First-principles data

| compound | symmetry | case | functional | remark | result |
|---|---|---|---|---|---|
| cubic TaC (tantalum(IV) carbide) | Fm-3m, No. 225 | Si randomly substituted for Ta, 5.8 per 100 lattice sites, or 12% of the Ta sites | GGA-PBEsol | - | density 13.5 g/cm³; volume change from the perfect crystal with as many sites (uncertain by 0.5 points or more) -1.9 % |
| C15 Ir2Sc | - | r2SCAN structure | LAK + Boltzmann transport with a constant relaxation time | the same calculation in r2SCAN missed its lab check on Hall coefficients for a constant mean free path; the lattice has imaginary phonons at 295 K in one or more functionals; the mean Hall coefficient's sign depends on the scattering that is assumed | ordinary weak-field Hall coefficient at 295 K (negative if electron-like) -6.72 ×10⁻¹⁰ m³/C |
| TiC/Al0.67Sc0.33N/TiC stack in short circuit ((0001)-oriented wurtzite film, C-terminated (111) electrodes) | - | 8 cation planes thick, ordered alloy with zigzag chains of the rarer cation, rock-salt TiC strained to fit the film, single domain, at the interface that the polarization points away from | r2SCAN+rVV10 | not checked against measurements; the electrode is strained by up to 7.1%; an electrode reconstructed; an interface reacted | areal density of contacts from the film's Al to the electrode's C 7.2 per nm²; shortest length of contacts from the film's Al to the electrode's C 2.04 Å; mean length of contacts from the film's Al to the electrode's C 2.11 Å; areal density of contacts from the film's Sc to the electrode's C 10.9 per nm²; shortest length of contacts from the film's Sc to the electrode's C 2.40 Å; mean length of contacts from the film's Sc to the electrode's C 2.49 Å |
| Si(110) with a full monolayer of H, one bound to each top Si atom | - | O atom (in Cl2HMoO2; bonded to Mo, and to Si of the surface) of reacted MoO2Cl2 (turned into Cl2HMoO2 (with H from the slab, on Si)), coverage 0.80 per nm² | HSE06 ΔSCF on r2SCAN+rVV10 geometries | its lab check passed, but had no case like this; other products may be lower; less sure, as electrons probably drifted into a level that the hole pulls down | core-level O 1s binding energy (from the vacuum level of the adsorbate-free surface, calibrated to one measured line) 536.11 eV |
| monoclinic hafnium(IV) oxide | P2_1/c, No. 14 | complex formed by an interstitial hydrogen atom and hafnium-site silicon, charge +1 | r²SCAN | - | Bader charge of Hf (one atom 4.0 Å from the defect's centre) 2.65 e; Bader charge of O (one atom 4.0 Å from the defect's centre) -1.35 e |
| 3C-SiC | F-43m | Cd on Si's site | HSE | - | distance from the Cd atom to its nearest neighbour, C (charge -2) 2.15 Å; displacement of the Cd atom from the lattice site (charge -2) 0.00 Å |
| Ru(0001) slab with H adatoms in threefold fcc sites at full monolayer coverage | - | N atom (in NH3; bonded to 3 H, and to Ru of the surface) of reacted NH2 (turned into NH3 (with H from the slab, on Ru)), coverage 0.99 per nm² | r2SCAN ΔSCF on r2SCAN+rVV10 geometries | other products may be lower | core-level N 1s binding energy (from the Fermi level, calibrated to one measured line) 399.97 eV |
| reaction AlH(hfac)* → Al(hfac)* + H* on Rh(111) | - | hfac: hexafluoroacetylacetonate | harmonic transition-state theory on optB88-vdW//rev-vdW-DF2 | the same calculation in rev-vdW-DF2 missed its lab check on barriers | log10 of the forward rate constant in s⁻¹ (200 °C) 12.5; log10 of the forward rate constant in s⁻¹ (300 °C) 12.7; log10 of the forward rate constant in s⁻¹ (400 °C) 12.8; log10 of the backward rate constant in s⁻¹ (300 °C, per site at unit coverages) 12.8 |
| amorphous InGaZnO4 quenched at 3 K/ps | - | O atom (bonded to 2 Ga and 1 Zn; 3.24 Å from the defect) at an O vacancy holding one H (charge -1; as H on metal; the missing O was bonded to 1 In, 1 Ga and 2 Zn; nearest metals Ga at 1.7 Å, Zn at 1.9 Å, In at 2.4 Å, Zn at 2.5 Å and Ga at 3.5 Å) | LAK on r2SCAN geometries | such values missed their lab check; a learned potential made the glass; it may ionize in a larger cell; metals trap two of the electrons, and in HSE06 such forms are almost never as stable as charge +1 | quadrupole coupling C_Q of ¹⁷O 4.04 MHz |
| amorphous indium-gallium oxide (1:1 In:Ga) | - | O atom (bonded to 2 In and 1 Ga; 2.37 Å from the defect) at interstitial H (charge -1; as H on metal; nearest metals Ga at 1.6 Å, In at 1.9 Å, Ga at 2.7 Å, In at 2.9 Å and Ga at 3.0 Å) | r²SCAN | not checked against measurements; a learned potential made the glass; usually not the lowest form at this charge; without the cell's charged background, about 0.2 eV higher per unit of positive charge; with the core hole its sign may differ | initial-state O 1s binding-energy shift (relative to its element's mean in the defect-free film) -0.04 eV; initial-state O 1s binding-energy shift (relative to the same atom without the defect) -0.18 eV |
| tetragonal HfSiO4 (hafnium(IV) silicate) | I4_1/amd, No. 141 | oxygen-site sulfur | G₀W₀@r2SCAN + r2SCAN relaxation energies | an unsure finite-size correction; the host's gap may be too narrow; not converged with the cell's size; not checked against measurements | transition level above valence band (+4/+2) 1.41 eV |
| the reaction Mo(N(CH3)2)(NH)* → Mo(NH)* + N(CH3)2* on Mo/N-terminated β-Mo2N(001) | - | - | RPBE//rev-vdW-DF2 | - | activation barrier from the adsorbed reactant 1.85 eV |
| MoO2Cl2 on H-precovered Mo(110) (10.7 H/nm²) | - | 1.12 nm² cell | rev-vdW-DF2 | the layer rearranges into a higher form than its reference, and a lower one may exist; it may split as it lands | net Bader charge on the adsorbate -2.08 e; work function change on adsorption 0.16 eV; highest harmonic wavenumber of the adsorbate 549 cm-1 |
| amorphous InGaZnO_x (In/Ga/Zn molar ratio 1/2/1) | - | O atom (bonded to 2 In and 1 Ga at 1.80 to 2.15 Å), defect-free, quenched sample 1 | HSE06 on r2SCAN geometries | such values missed their lab check; a learned potential made the glass | quadrupole coupling C_Q of ¹⁷O 5.82 MHz |
| gaseous CoF2Cl⁺ | - | sextet, cation of: chlorodifluorocobalt | ωB97M-V//ωB97X-D3(BJ) | the quartet is spin-contaminated, so the true gap may differ much; a ground state's spin is unsure | electronic energy of the quartet relative to the sextet 0.05 eV |
| bare Cu(111) | - | C atom (bonded to H, 2 C and Ru; one of 4 alike) of intact adsorbed tricarbonyl(1,3-cyclohexadiene)ruthenium, coverage 1.14 per nm² | RPBE ΔSCF on r2SCAN+rVV10 geometries | not checked against measurements; at best metastable, as a reacted form is lower; a charge-transfer final state, so the main line may lie higher | core-level C 1s binding-energy shift (relative to C bonded to H, 2 C and Ru in gaseous Ru(chd)(CO)3, 1.43, 1.51 and 2.22 Å from its heavy neighbours, after adding the adsorbate-free surface's work function) -0.69 eV |
| a 5-atom Sb cluster on bare α-Al2O3(0001) | - | lowest flat-lying form | r2SCAN+rVV10 | the flat form isn't level | shortest Sb-Sb distance within the cluster 2.79 Å; shortest distance to a surface O atom 2.18 Å; net Bader charge on the cluster 0.00 e; net Hirshfeld spin moment on the cluster 0.8 μB; adhesion energy against the free cluster frozen in this shape (positive if bound) 3.18 eV |
| NH2/NH-terminated amorphous Si3N4 (4.3 NH2/nm², 4.3 NH/nm²) | - | reaction N-H* + Mo(NMe2)4 → N-Mo(NMe2)3* + HNMe2 (Mo(NMe2)4 = tetrakis(dimethylamido)molybdenum), 1.16 nm² cell, gas at 10 Pa | transition-state theory on rev-vdW-DF2//r2SCAN+rVV10 | this method missed its lab check on sticking probabilities; its edge-sharing tetrahedra may be unusually reactive; one patch of a glass that a learned potential made; the slab has a lower form | log10 of the reaction probability per collision (250 °C) -7.2 |
| gas-phase reaction GaMe2(NMe2) → GaMe(NMe2) + Me | - | - | CCSD(T)//PBE0-D3(BJ) | not checked against measurements | bond dissociation enthalpy at 298 K 324.0 kJ/mol |
| GaN (gallium mononitride) | - | complex formed by a missing nitrogen atom and gallium-site cadmium, net spin 0 μB at charge +2 and 1 μB at charge +1 | HISS | one charge is never the lowest (negative U); such values missed their lab check | emission width at 0 K (electron capture at charge +2) 0.40 eV |
| gaseous Hf(CH2Ph)Cl3⁻ | - | doublet, rearranged, anion of: (benzyl)trichlorohafnium | ωB97X-D3(BJ) | - | zero-point energy 3.231 eV |
| bare, unpassivated (10-10) AlN | - | F atom (bonded to W, and to Al of the surface; one of 3 alike) of intact adsorbed WF6, coverage 1.08 per nm² | HSE06 ΔSCF on r2SCAN+rVV10 geometries | not checked against measurements; partly dissociated, with a bond stretched by over 18%; at best metastable, as a reacted form is lower; less sure, as electrons probably drifted into a level that the hole pulls down | core-level F 1s binding-energy shift (relative to F bonded to W in gaseous WF6) -2.45 eV |
| gas-phase reaction Y(OMe)3 + H2O → Y(OH)(OMe)2 + MeOH | - | - | r2SCAN-D4//PBE0-D3(BJ) | not checked against measurements; the saddle lies below the separated products; the reactants first form a complex; the barrier from the reactants' complex may be much higher | activation enthalpy at 298 K (one step, from separated reactants) -83.9 kJ/mol |
| W65O35 with an amorphous structure | - | melt-quenched | LDA on PBEsol geometries | its elements have begun to separate, so it may depend on the cell's size; not fully relaxed; a learned potential made the glass | density of states at the Fermi level 0.47 states/(eV atom) |